Computed values

At the TASK level, nitrogen substituting for oxygen together with added hydrogen near the amorphous HfO2/amorphous In3GaZn2O8 interface (2.6 Å from interface 1 on the amorphous In3GaZn2O8 side) (remark: one site in one model; shallow levels aren't counted; the passivant doesn't stay bonded at the defect; a nearby site is lower; a lower state of another sort isn't counted; includes a wider rearrangement of the stack; a more oxidized form may be more stable) shows a preferred charge state for a Fermi level at the valence band top of amorphous In3GaZn2O8 of 6 e and a stable charge state with the Fermi level at the conduction band minimum of a-In3GaZn2O8 of 0.00 e.